Computed values

* amorphous 2:1:3 indium-gallium-zinc oxide, 90 O atoms, sample 6, generated by quenching, no defect introduced: HSE06 on r2SCAN geometries (remark: such values missed their lab check; a learned potential made the glass) all-site mean magnitude of C_Q (e²qQ/h) for ¹⁷O 3.20 MHz, mean oxygen-17 quadrupolar coupling magnitude C_Q for the 22 atoms with 3 metal nearest neighbours 4.85 MHz, mean oxygen-17 quadrupolar coupling magnitude C_Q for the 65 atoms with 4 metal nearest neighbours 2.70 MHz, mean oxygen-17 quadrupolar coupling magnitude C_Q for the 3 atoms with 5 metal nearest neighbours 1.94 MHz